Crystal, Space group, Case, Method, Result
3C-SiC, "F-43m, No. 216", biaxially strained by -0.5% in the (001) plane, GGA-PBE, E_strain 0.728 meV/atom; average of the two in-plane principal stresses (tension taken as positive) -2.169 GPa
ReSSe, "P-1, No. 2", -, PBE+D3(BJ), atomic volume 19.0 Å³/atom